compound & space group & system & functional & cleavage energy [J/m^2] \\
\hline
NbSeSBr₂ & P1̄, #2 & two-dimensional crystal, layer count 2 & PBE+D3(BJ) & 0.31 \\
Sn₂TiS₄Se₂ & Cm, #8 & two-dimensional crystal, 1L & PBE+D3(BJ) & 0.36 \\
NbOBrI & C2 & sheet, 1 layer & PBE+D3(BJ) & 0.26 \\
CdCl₂ & R3̄m, #166 & two-dimensional crystal, layer count 2 & MACE-MPA-0+D3(BJ) (machine-learned potential) & 0.21 \\